Relaxed structures from a DFT study of an As dangling bond (backed by two Ga and one In) near the interface of Al2O3 on In0.5Ga0.5As(110)

They can include metastable forms and reference structures, such as a clean host or a free molecule. Learned potentials proposed many of the starting structures, and made any amorphous part.

A reaction's end (Al60As54Ga30H5In24O90, charge +1), relaxed in r2SCAN:
263
Lattice="11.849 0 0 0 12.4576 0 0.4713 -0.3127 30.4117" pbc="T T T"
As 1.636 4.127 0.129
As 1.615 8.234 0.172
As 7.347 8.282 0.168
As 1.617 12.433 0.307
As 7.82 4.173 0.438
Ga 3.078 6.189 0.473
Ga 9.065 1.931 0.652
Ga 8.889 6.488 0.668
Ga 8.918 10.058 0.722
Ga 2.72 10.296 0.815
As 7.717 12.306 0.788
Ga 2.739 2.093 0.858
H 8.519 12.318 2.074
In 0.205 4.12 2.342
In 0.264 8.215 2.424
In 6.103 4.153 2.488
In 6.042 8.199 2.452
In 0.15 12.345 2.491
As 10.474 2.022 2.64
As 4.441 2.105 2.611
As 4.419 6.149 2.567
As 10.429 6.196 2.558
As 4.389 10.242 2.609
As 10.429 10.231 2.637
In 5.827 12.384 2.678
As 1.677 4.083 4.564
As 7.649 4.067 4.614
Ga 3.111 6.116 4.644
Ga 9.018 6.149 4.626
As 1.732 8.183 4.605
As 7.614 8.202 4.575
Ga 8.974 10.274 4.646
As 1.715 12.362 4.619
Ga 3.046 2.019 4.68
Ga 8.985 1.98 4.654
Ga 3.055 10.272 4.695
As 7.587 12.362 4.654
In 11.945 8.184 6.646
As 4.423 1.971 6.744
As 10.351 1.952 6.731
In 6.049 4.031 6.702
In 11.942 4.035 6.653
As 4.442 6.095 6.719
As 10.35 6.111 6.712
In 6.036 8.174 6.676
As 4.445 10.259 6.737
As 10.353 10.268 6.694
In 0.106 12.343 6.685
In 6.022 12.352 6.752
As 1.686 8.164 8.735
Ga 8.999 1.935 8.818
Ga 3.034 1.952 8.8
As 1.663 4.016 8.769
As 7.636 4.003 8.802
Ga 3.046 6.083 8.754
Ga 8.991 6.088 8.788
As 7.635 8.164 8.764
Ga 3.054 10.238 8.781
Ga 8.992 10.246 8.752
As 1.69 12.319 8.782
As 7.632 12.323 8.814
As 4.447 6.05 10.791
In 6.029 8.129 10.832
In 11.942 8.143 10.81
As 4.446 10.211 10.832
As 10.339 10.227 10.819
As 4.399 1.919 10.881
As 10.338 1.91 10.931
In 6.024 3.966 10.868
In 11.943 3.984 10.877
As 10.341 6.06 10.878
In 6 12.318 10.857
In 11.955 12.299 10.868
Ga 3.119 6.035 12.844
As 1.742 8.101 12.85
Ga 8.886 10.233 12.811
As 1.732 3.98 12.942
Ga 8.937 6.021 12.925
As 7.593 8.11 12.94
Ga 3.118 10.174 12.902
As 1.757 12.249 12.93
Ga 3.078 1.904 12.981
Ga 8.948 1.895 13.007
As 7.564 3.961 13.008
As 7.535 12.306 12.978
In 11.845 8.083 14.779
As 10.302 10.156 14.775
In 11.908 12.204 14.901
As 10.483 1.895 15.025
As 4.386 6.038 14.967
As 10.332 5.971 14.964
As 4.435 10.144 15.02
As 4.41 1.913 15.138
In 6.018 3.958 15.148
In 12.045 3.987 15.056
In 6.031 8.07 15.051
In 6.013 12.271 15.14
Ga 2.598 6.331 16.645
Ga 2.726 9.929 16.785
Ga 9.019 10.036 16.838
As 7.971 -0.163 16.966
Ga 2.811 1.964 17.031
As 1.661 12.22 16.991
As 7.944 3.709 17.059
Ga 9.039 5.925 17.069
As 1.068 8.159 17.073
As 7.591 7.961 17.204
As 1.522 4.175 17.321
Ga 9.742 1.814 17.386
O 3.584 6.691 18.242
H 3.49 9.512 18.203
H 7.149 12.17 18.219
O 10.375 10.042 18.266
H 7.206 3.791 18.381
O 10.905 2.901 18.5
O 3.423 1.496 18.916
O 9.988 5.58 18.878
O 10.449 0.577 18.979
O 5.002 4.146 19.127
Al 11.398 4.528 19.169
Al 11.016 11.424 19.162
Al 2.139 0.183 19.33
Al 3.841 5.407 19.398
Al 3.877 8.036 19.371
Al 7.082 8.529 19.638
O 5.28 9.146 19.57
Al 9.785 9.18 19.723
O 8.087 9.974 19.653
O 0.797 11.251 19.786
O 8.807 7.748 19.889
Al 11.196 1.895 19.998
Al 4.033 2.775 19.986
O 6.295 11.684 20.047
O 2.81 4.192 20.223
O 3.246 11.305 20.203
O 1.128 1.418 20.285
Al 9.01 6.106 20.268
O 2.295 8.411 20.292
O 5.956 2.375 20.434
Al 6.261 4.099 20.39
O 0.692 5.735 20.393
O 4.563 6.684 20.42
Al 4.919 10.686 20.375
O 7.361 5.47 20.515
Al 1.916 10.144 20.53
O 11.322 8.621 20.65
O 10.103 10.829 20.743
Al 6.333 0.757 20.822
O 10.945 3.657 20.781
Al 8.16 11.258 20.794
Al 0.808 7.449 20.867
O 8.077 0.596 21.105
O 6.751 8.028 21.406
Al 1.689 4.681 21.5
Al 5.912 6.437 21.566
O 10.686 1.224 21.678
O 3.564 2.223 21.671
Al 1.879 1.851 21.816
O 5.424 4.618 21.876
O 9.839 5.999 21.882
Al 11.221 10.022 21.963
O 5.224 0.457 22.09
O 5.012 10.247 22.123
Al 9.035 1.473 22.246
O 1.23 10.021 22.155
Al 10.211 4.271 22.272
O 7.785 10.557 22.406
O 1.16 3.271 22.528
O 8.754 3.202 22.621
Al 6.491 9.314 22.574
O 2.645 5.514 22.714
O 0.588 7.129 22.686
O 1.439 0.56 22.971
Al 4.82 2.029 23.013
Al 10.651 7.217 23.008
Al 11.492 0.478 23.066
O 5.19 6.691 23.147
O 10.443 8.946 23.157
Al 4.349 5.107 23.34
O 11.059 11.299 23.294
Al 4.761 11.655 23.267
O 8.959 0.496 23.718
O 11.147 4.453 23.741
Al 1.982 9.723 23.728
O 2.904 8.242 23.839
O 6.457 2.014 23.884
Al 1.978 6.684 23.916
O 4.289 3.484 24.042
Al 7.969 11.453 23.98
Al 7.595 3.353 24.124
O 4.096 0.793 24.176
O 6.158 8.8 24.2
O 3.227 10.946 24.152
O 6.266 11.742 24.196
Al 0.484 3.065 24.319
O 11.196 1.627 24.363
Al 4.542 7.72 24.412
Al 2.354 0.633 24.51
O 10.151 6.788 24.634
Al 10.728 10.089 24.593
O 6.912 4.808 24.654
O 3.627 6.086 24.913
O 0.706 9.734 24.912
O 2.078 2.309 24.965
O 8.873 10.316 24.957
Al 9.525 1.339 25.237
Al 6.002 0.707 25.298
Al 11.253 5.403 25.282
O 8.827 2.975 25.354
O 0.927 6.461 25.393
Al 3.711 2.866 25.588
O 12.107 3.904 25.88
Al 6.569 8.57 25.918
O 7.734 0.507 25.958
Al 3.339 11.092 25.994
O 2.064 -0.139 26.055
O 7.54 7.072 26.073
O 4.832 8.245 26.135
Al 9.29 7.097 26.167
O 5.03 1.872 26.347
Al 6.863 5.375 26.29
O 4.95 11.545 26.314
O 10.783 10.379 26.364
Al 3.797 5.677 26.651
O 3.005 4.055 26.75
O 10.211 5.709 26.771
O 2.531 9.774 26.833
Al 0.66 10.007 26.773
Al 8.999 10.159 26.792
O 10.105 1.476 26.884
O 7.149 9.887 26.934
O 5.389 5.505 27.088
Al 1.196 6.884 27.149
Al 9 3.116 27.16
Al 1.338 3.73 27.285
O 9.462 8.433 27.297
O 2.914 7.028 27.436
O 7.749 4.377 27.484
Al 3.748 8.63 27.527
O 12.157 8.339 27.585
Al 7.936 0.399 27.73
Al 5.771 10.802 27.705
Al 1.768 0.373 27.842
O 0.955 2.026 27.825
O 0.756 5.34 27.96
O 0.501 11.513 27.965
O 9.093 11.527 27.984
Al 4.972 1.281 28.099
O 6.297 -0.053 28.306
O 3.407 0.611 28.259
Al 11.098 1.912 28.255
O 8.046 2.053 28.261
O 10.417 3.564 28.322
Al 10.869 5.267 28.362
O 4.746 9.652 28.49
Al 10.678 8.306 28.634
Al 10.734 11.534 28.806
Al 6.961 3.386 28.854
O 5.435 2.647 29.031
O 10.519 6.659 29.364
O 10.703 0.764 29.515
O 10.588 9.863 29.503
H 4.62 5.886 29.738

A reaction's end (Al60As54Ga30H5In24O90, charge +1), relaxed in r2SCAN:
263
Lattice="11.849 0 0 0 12.4576 0 0.4713 -0.3127 30.4117" pbc="T T T"
As 1.617 4.114 0.156
As 1.599 8.217 0.198
As 7.347 8.285 0.175
As 1.594 12.406 0.329
As 7.811 4.175 0.441
Ga 3.062 6.173 0.498
Ga 9.066 1.935 0.641
Ga 8.89 6.488 0.664
Ga 8.922 10.066 0.715
As 7.714 12.309 0.793
Ga 2.708 2.069 0.872
Ga 2.696 10.279 0.856
H 8.513 12.321 2.08
In 0.188 4.112 2.366
In 0.249 8.203 2.447
In 6.093 4.143 2.495
In 6.037 8.189 2.459
In 0.134 12.336 2.514
As 4.423 2.095 2.623
As 4.408 6.141 2.593
As 10.411 6.188 2.576
As 4.379 10.229 2.638
As 10.456 2.014 2.654
As 10.413 10.222 2.653
In 5.814 12.376 2.679
As 1.66 4.074 4.589
As 7.624 4.056 4.639
Ga 8.997 6.137 4.644
As 1.712 8.174 4.634
As 7.594 8.191 4.597
As 1.696 12.354 4.646
Ga 3.032 2.009 4.695
Ga 8.965 1.97 4.668
Ga 3.097 6.107 4.671
Ga 3.038 10.262 4.721
Ga 8.957 10.262 4.661
As 7.568 12.35 4.668
In 6.033 4.019 6.74
In 11.918 4.024 6.675
As 10.321 6.098 6.74
In 6.018 8.161 6.701
In 11.922 8.168 6.674
As 10.329 10.256 6.719
In 11.931 12.333 6.711
As 10.321 1.943 6.756
As 4.403 1.96 6.765
As 4.422 6.083 6.753
As 4.422 10.246 6.767
In 6 12.339 6.765
Ga 3.011 1.937 8.82
Ga 8.969 1.922 8.85
As 1.639 4 8.792
Ga 3.026 6.062 8.791
Ga 8.966 6.068 8.824
As 1.661 8.143 8.767
As 7.606 8.147 8.798
Ga 3.025 10.218 8.809
Ga 8.97 10.227 8.782
As 1.664 12.305 8.809
As 7.607 12.305 8.834
As 7.597 3.991 8.862
As 4.403 6.038 10.848
In 11.923 8.103 10.85
As 10.333 10.202 10.842
As 4.369 1.911 10.902
In 11.923 3.964 10.904
As 10.31 6.032 10.917
In 6 8.112 10.872
As 4.404 10.192 10.864
In 5.959 12.3 10.874
In 11.937 12.285 10.905
As 10.312 1.893 10.959
In 5.999 3.954 10.961
Ga 8.863 10.196 12.825
Ga 3.101 5.978 12.929
As 1.692 8.066 12.911
Ga 3.069 10.142 12.937
Ga 3.083 1.887 13.024
Ga 8.91 1.888 13.033
As 1.691 3.937 12.982
Ga 8.903 5.978 12.971
As 7.569 8.082 12.971
As 1.728 12.244 12.97
As 7.523 12.278 12.97
As 7.511 3.938 13.127
As 10.253 10.197 14.807
In 11.772 8.056 14.852
As 4.422 5.947 15.019
As 10.261 5.937 15.028
As 4.41 10.096 15.021
In 11.881 12.227 14.955
As 4.445 1.896 15.149
As 10.377 1.867 15.092
In 11.982 3.963 15.097
In 6.008 8.021 15.088
In 6.002 12.2 15.164
In 6.141 3.878 15.438
Ga 2.606 6.324 16.644
Ga 2.703 9.937 16.79
Ga 8.967 9.963 16.897
As 8.021 12.207 16.876
Ga 2.821 1.986 17.037
As 1.668 12.235 16.99
As 1.064 8.156 17.096
Ga 8.979 5.772 17.158
As 7.585 7.881 17.22
As 1.521 4.185 17.306
Ga 9.636 1.964 17.496
As 7.751 3.696 17.638
H 6.12 1.528 17.891
H 5.513 1.116 18.015
H 3.483 9.54 18.19
O 3.549 6.714 18.251
O 10.388 10.065 18.253
O 10.958 2.949 18.515
O 3.391 1.539 18.919
O 10.038 5.623 18.904
O 10.419 0.628 18.981
O 4.95 4.166 19.028
Al 11.007 11.471 19.143
Al 11.437 4.571 19.2
Al 2.134 0.217 19.332
Al 3.837 5.432 19.409
Al 3.888 8.059 19.368
O 5.289 9.178 19.531
Al 7.095 8.545 19.621
O 8.098 9.998 19.607
Al 9.809 9.213 19.721
O 0.791 11.285 19.776
O 8.836 7.787 19.89
Al 11.205 1.93 20.006
Al 4.054 2.817 19.991
O 6.315 11.726 19.952
Al 6.37 4.105 20.113
O 2.806 4.213 20.226
O 3.253 11.337 20.175
O 1.122 1.439 20.288
Al 9.033 6.147 20.273
O 2.308 8.445 20.282
Al 4.941 10.728 20.324
O 5.917 2.41 20.399
O 0.706 5.765 20.384
O 4.577 6.718 20.399
O 7.375 5.539 20.493
Al 1.922 10.177 20.511
O 11.347 8.655 20.64
Al 6.341 0.797 20.741
O 10.106 10.856 20.724
Al 8.15 11.293 20.741
O 10.977 3.687 20.799
Al 0.828 7.48 20.861
O 8.078 0.63 21.069
O 6.755 8.044 21.369
Al 1.685 4.7 21.497
Al 5.955 6.408 21.508
O 10.687 1.247 21.674
O 3.569 2.224 21.659
O 5.435 4.61 21.737
Al 1.887 1.873 21.81
O 9.854 6.027 21.887
Al 11.236 10.055 21.946
O 5.272 0.474 22.045
O 1.245 10.053 22.139
O 5.035 10.281 22.074
Al 9.031 1.493 22.228
Al 10.217 4.296 22.276
O 7.792 10.579 22.358
O 1.173 3.291 22.532
Al 6.5 9.329 22.528
O 8.771 3.221 22.616
O 2.664 5.534 22.685
O 0.611 7.149 22.678
O 1.445 0.58 22.96
Al 4.859 2.047 22.962
Al 10.676 7.242 23.003
Al 11.497 0.503 23.058
O 5.236 6.668 23.105
O 10.463 8.97 23.139
Al 4.385 5.094 23.228
Al 4.79 11.681 23.226
O 11.07 11.323 23.28
O 8.967 0.512 23.7
O 11.16 4.477 23.738
Al 2.007 9.735 23.702
O 2.936 8.258 23.8
O 6.482 2.029 23.869
Al 2.016 6.696 23.905
Al 7.987 11.459 23.935
O 4.323 3.503 23.994
O 4.123 0.81 24.129
Al 7.615 3.372 24.109
O 3.252 10.962 24.121
O 6.18 8.806 24.155
O 6.287 11.755 24.175
Al 0.495 3.081 24.309
O 11.206 1.645 24.361
Al 4.575 7.707 24.361
Al 2.385 0.655 24.48
O 6.941 4.827 24.645
O 10.18 6.821 24.633
Al 10.748 10.108 24.574
O 2.103 2.329 24.947
O 3.644 6.107 24.88
O 0.73 9.752 24.891
O 8.892 10.338 24.933
Al 9.527 1.353 25.228
Al 6.024 0.731 25.267
O 8.842 2.992 25.347
Al 11.276 5.428 25.273
O 0.954 6.478 25.384
Al 3.737 2.899 25.546
O 7.749 0.537 25.95
O 12.123 3.923 25.868
Al 6.588 8.589 25.876
O 2.093 -0.12 26.025
Al 3.361 11.101 25.955
O 7.562 7.093 26.056
O 4.855 8.255 26.089
Al 9.311 7.119 26.161
O 5.03 1.882 26.32
Al 6.882 5.395 26.276
O 10.802 10.389 26.347
O 4.962 11.565 26.297
Al 3.82 5.702 26.613
O 3.028 4.079 26.72
O 10.235 5.732 26.765
O 2.551 9.788 26.805
Al 0.681 10.018 26.751
Al 9.015 10.177 26.77
O 10.119 1.494 26.876
O 7.166 9.903 26.901
O 5.407 5.528 27.073
Al 1.221 6.898 27.139
Al 9.014 3.132 27.15
Al 1.363 3.748 27.257
O 9.479 8.453 27.295
O 2.939 7.046 27.422
O 7.763 4.393 27.477
Al 3.779 8.643 27.48
O 12.18 8.354 27.58
Al 7.948 0.416 27.718
Al 5.789 10.815 27.678
Al 1.785 0.396 27.791
O 0.971 2.047 27.807
O 0.52 11.537 27.944
O 0.781 5.352 27.954
O 9.109 11.542 27.969
Al 4.973 1.29 28.074
Al 11.113 1.931 28.246
O 6.308 -0.041 28.289
O 3.407 0.624 28.271
O 8.064 2.068 28.258
O 10.43 3.582 28.318
Al 10.893 5.283 28.354
O 4.772 9.653 28.456
Al 10.698 8.322 28.627
Al 6.968 3.397 28.835
Al 10.752 11.55 28.79
O 5.443 2.658 29.002
O 10.531 6.672 29.361
O 10.713 0.781 29.508
O 10.601 9.88 29.501
H 4.609 5.868 29.769

A reaction's end (Al60As54Ga30H5In24O90, charge +1), relaxed in r2SCAN:
263
Lattice="11.849 0 0 0 12.4576 0 0.4713 -0.3127 30.4117" pbc="T T T"
As 1.664 4.146 0.113
As 1.637 8.255 0.159
As 7.348 8.271 0.168
As 1.645 0.009 0.284
As 7.812 4.152 0.426
Ga 3.101 6.213 0.464
Ga 9.06 1.91 0.655
Ga 8.883 6.466 0.662
Ga 8.924 10.033 0.73
Ga 2.782 2.125 0.839
Ga 2.746 10.322 0.779
As 7.72 12.289 0.794
H 8.534 12.301 2.072
In 0.232 4.143 2.327
In 0.283 8.236 2.412
In 6.121 4.181 2.493
As 10.447 6.213 2.54
In 6.054 8.227 2.453
In 0.177 12.375 2.47
As 10.496 2.046 2.619
As 4.465 2.134 2.609
As 4.437 6.178 2.562
As 4.407 10.276 2.584
As 10.456 10.257 2.624
In 5.847 12.413 2.691
As 1.742 -0.046 4.599
Ga 9.017 2.031 4.639
As 1.703 4.129 4.551
As 7.681 4.119 4.606
Ga 3.133 6.165 4.64
Ga 9.052 6.198 4.616
As 1.753 8.23 4.596
As 7.651 8.253 4.557
Ga 9.009 10.326 4.64
As 7.62 -0.044 4.655
Ga 3.074 2.068 4.675
Ga 3.078 10.32 4.668
In 0.132 4.104 6.648
In 0.143 -0.038 6.671
As 4.463 2.041 6.734
As 10.384 2.026 6.709
In 6.083 4.105 6.696
As 4.475 6.169 6.709
As 10.39 6.18 6.7
In 6.071 8.244 6.651
In 0.132 8.255 6.651
As 4.481 10.33 6.699
As 10.392 10.342 6.686
In 6.061 -0.036 6.758
As 1.727 8.259 8.74
As 7.685 8.255 8.727
Ga 3.098 10.333 8.741
Ga 9.035 10.342 8.747
As 1.739 -0.043 8.757
As 7.674 -0.04 8.82
Ga 3.09 2.043 8.798
Ga 9.038 2.032 8.795
As 1.718 4.106 8.754
As 7.674 4.101 8.791
Ga 3.088 6.179 8.75
Ga 9.038 6.178 8.778
In 12.001 -0.036 10.839
As 4.478 6.167 10.798
In 6.07 8.239 10.777
In 11.999 8.262 10.833
As 4.499 10.33 10.774
As 10.394 10.342 10.809
In 6.06 -0.027 10.886
As 4.46 2.033 10.884
As 10.389 2.033 10.888
In 6.076 4.095 10.869
In 12.007 4.09 10.863
As 10.41 6.17 10.863
Ga 3.178 10.333 12.836
Ga 8.947 10.374 12.803
As 1.789 -0.073 12.903
As 1.794 4.09 12.932
Ga 3.134 6.172 12.852
Ga 9.031 6.156 12.921
As 7.672 8.234 12.86
As 1.786 8.262 12.887
As 7.614 -0.005 12.997
Ga 3.15 2.012 12.993
Ga 9.017 2.033 12.965
As 7.634 4.108 12.997
In 5.983 8.23 14.848
As 10.319 10.297 14.809
In 11.908 -0.093 14.853
In 12 8.323 14.932
As 4.584 10.415 14.867
As 10.48 2.049 14.997
In 0.253 4.08 15.034
As 4.403 6.164 14.976
As 10.491 6.161 14.961
In 6.036 4.092 15.104
As 4.477 2.009 15.151
In 6.257 0.013 15.28
Ga 2.649 6.459 16.701
As 7.826 8.075 16.826
Ga 3.053 10.301 16.752
As 1.646 -0.097 16.933
Ga 9.015 10.427 16.868
Ga 2.836 2.03 17.027
As 7.928 3.805 17.001
Ga 9.155 5.897 16.995
As 1.403 8.483 17.157
Ga 9.657 1.766 17.337
As 1.541 4.265 17.327
As 7.813 0.022 17.439
H 6.761 7.919 17.993
H 4.024 10.387 18.005
H 7.182 4.04 18.298
O 3.628 6.641 18.344
O 10.329 10.012 18.267
O 10.866 2.836 18.469
O 3.414 1.441 18.92
O 10.012 5.551 18.857
O 10.479 0.501 19.02
Al 11.392 4.451 19.132
O 5.003 4.052 19.165
Al 10.976 11.353 19.218
Al 2.108 0.14 19.3
Al 3.818 5.277 19.418
Al 3.864 7.835 19.612
O 5.202 8.994 19.624
Al 9.719 9.079 19.669
O 8.027 9.854 19.661
O 0.778 11.178 19.747
O 8.683 7.627 19.759
Al 7.02 8.449 19.784
Al 11.177 1.83 19.98
Al 4.026 2.674 20.016
O 6.264 11.549 20.077
O 2.788 4.088 20.247
Al 8.992 6.014 20.238
O 1.111 1.357 20.286
O 3.192 11.253 20.253
Al 6.248 3.997 20.439
O 0.697 5.673 20.406
O 2.285 8.347 20.355
Al 4.85 10.605 20.352
O 5.934 2.282 20.453
O 4.548 6.496 20.55
Al 1.869 10.093 20.543
O 7.346 5.377 20.552
O 11.236 8.505 20.635
O 10.043 10.728 20.743
Al 6.3 0.654 20.792
O 10.926 3.603 20.758
Al 8.089 11.181 20.767
Al 0.759 7.375 20.895
O 8.036 0.506 21.115
Al 1.662 4.599 21.512
O 6.726 7.925 21.492
O 10.66 1.172 21.686
O 3.538 2.145 21.698
Al 5.936 6.294 21.67
Al 1.851 1.771 21.823
O 9.807 5.935 21.86
O 5.45 4.491 21.956
Al 11.144 9.932 21.966
O 5.196 0.379 22.081
O 1.154 9.928 22.149
O 4.958 10.156 22.117
Al 9.002 1.395 22.236
Al 10.184 4.195 22.257
O 7.746 10.472 22.4
O 1.126 3.19 22.537
O 8.722 3.129 22.608
Al 6.437 9.261 22.62
O 2.614 5.433 22.731
O 0.545 7.059 22.702
O 1.403 0.478 22.974
Al 4.802 1.949 23.023
Al 10.607 7.135 23.017
Al 11.453 0.402 23.066
O 5.174 6.582 23.219
O 10.388 8.862 23.166
O 11.007 11.222 23.286
Al 4.719 11.581 23.253
Al 4.305 5.014 23.383
O 8.928 0.425 23.716
O 11.109 4.38 23.733
Al 1.934 9.644 23.723
O 2.864 8.165 23.84
O 6.43 1.932 23.892
Al 1.938 6.605 23.932
Al 7.937 11.384 23.969
Al 7.567 3.273 24.12
O 4.256 3.397 24.072
O 3.18 10.869 24.145
O 4.067 0.708 24.18
O 6.093 8.732 24.233
O 6.23 11.656 24.183
Al 0.451 2.984 24.322
O 11.167 1.545 24.372
Al 4.492 7.638 24.447
Al 2.32 0.552 24.512
O 10.095 6.701 24.633
Al 10.685 10.019 24.596
O 6.907 4.737 24.652
O 3.56 6.01 24.937
O 0.661 9.658 24.91
O 2.044 2.227 24.973
O 8.832 10.246 24.956
Al 9.494 1.262 25.236
Al 5.962 0.616 25.301
Al 11.206 5.323 25.283
O 8.799 2.896 25.352
O 0.873 6.392 25.398
Al 3.673 2.78 25.613
O 12.069 3.83 25.878
Al 6.519 8.493 25.947
O 7.697 0.424 25.958
Al 3.304 11.015 25.991
O 2.025 -0.22 26.057
O 7.495 6.998 26.087
Al 9.245 7.024 26.17
O 4.787 8.156 26.17
Al 6.829 5.295 26.287
O 4.92 11.466 26.305
O 5.008 1.797 26.353
O 10.745 10.321 26.365
Al 3.75 5.598 26.673
O 2.965 3.974 26.766
O 10.166 5.636 26.773
O 2.493 9.698 26.831
Al 0.624 9.943 26.773
Al 8.959 10.094 26.791
O 10.066 1.397 26.887
O 7.11 9.814 26.947
O 5.348 5.407 27.075
Al 8.964 3.042 27.157
Al 1.15 6.814 27.151
Al 1.295 3.661 27.29
O 9.427 8.367 27.289
O 7.716 4.303 27.484
O 2.866 6.95 27.454
O 12.119 8.274 27.583
Al 3.696 8.559 27.558
Al 7.905 0.329 27.73
Al 5.733 10.736 27.71
O 0.924 1.958 27.831
Al 1.739 0.302 27.855
O 0.709 5.27 27.959
O 0.472 11.442 27.97
O 9.057 11.457 27.988
Al 4.951 1.216 28.103
O 3.388 0.544 28.229
Al 11.066 1.84 28.249
O 6.264 -0.122 28.307
O 8.01 1.984 28.265
O 10.384 3.491 28.315
Al 10.825 5.198 28.364
O 4.7 9.598 28.502
Al 10.64 8.248 28.629
Al 10.702 11.472 28.801
Al 6.933 3.321 28.861
O 5.408 2.577 29.05
O 10.491 6.601 29.357
O 10.682 0.699 29.513
O 10.568 9.805 29.498
H 4.649 5.912 29.732
